Computed values

a-InGaZnO4 (cooling rate 270 K/ps), O atom (bonded to 1 Ga and 2 Zn at 1.89 to 1.96 Å), quenched, defect-free, sample ID 6 | DFT (r2SCAN) (remark: such values missed their lab check; a learned potential made the glass) | nuclear quadrupole coupling constant C_Q of ¹⁷O 5.38 MHz | asymmetry parameter of the nuclear quadrupole interaction 0.73